Simulation summary

Within r2SCAN+rVV10, In3SeF7 (P3m1, #156) is found to have a layer strain when freed of 0.0 %, a layer spacing in the crystal of 5.67 Å and a shortest contact between layers of 3.27 Å.

Within r2SCAN+rVV10, SrCaIrZn (R3m, #160) is found to have a layer strain when freed of 0.6 %, a layer spacing in the crystal of 7.47 Å and a shortest contact between layers of 4.45 Å.

Within r2SCAN+rVV10, Zr2AsS2 (R-3m, #166) is found to have a layer strain when freed of 0.0 %, a layer spacing in the crystal of 9.04 Å and a shortest contact between layers of 3.65 Å.

Within r2SCAN+rVV10, Sr4Te3 (R-3m, #166) is found to have a layer strain when freed of -0.8 %, a layer spacing in the crystal of 15.26 Å and a shortest contact between layers of 4.43 Å.

SrAu2Bi4 (Cmmm, #65) was studied in r2SCAN+rVV10, where its layer strain when freed equals -2.0 %, its layer spacing in the crystal equals 9.44 Å and its shortest contact between layers equals 3.91 Å.

Y2Ru (I4/mmm) was studied in r2SCAN+rVV10, where its layer strain when freed equals -0.6 %, its layer spacing in the crystal equals 6.49 Å and its shortest contact between layers equals 4.01 Å.

Within r2SCAN+rVV10, LaCeGeCl2 (P3m1, #156) is found to have a layer strain when freed of -2.0 %, a layer spacing in the crystal of 8.53 Å and a shortest contact between layers of 3.40 Å.

GdTe3 (Cmcm) was studied in r2SCAN+rVV10, where its layer strain when freed equals 0.0 %, its layer spacing in the crystal equals 12.93 Å and its shortest contact between layers equals 4.32 Å.

Within r2SCAN+rVV10, GaGeSe (R-3m, #166) is found to have a layer strain when freed of 0.0 %, a layer spacing in the crystal of 11.16 Å and a shortest contact between layers of 3.95 Å.

Sr2CoRuSi2 (P-4m2) was studied in r2SCAN+rVV10, where its layer strain when freed equals -0.3 %, its layer spacing in the crystal equals 8.55 Å and its shortest contact between layers equals 4.48 Å.

Sb(SeO3)2 (R3, #146) was studied in r2SCAN+rVV10, where its layer strain when freed equals -0.4 %, its layer spacing in the crystal equals 6.24 Å and its shortest contact between layers equals 3.35 Å.

Within r2SCAN+rVV10, Ba2AgZn (R3m) is found to have a layer strain when freed of 0.4 %, a layer spacing in the crystal of 8.36 Å and a shortest contact between layers of 4.89 Å.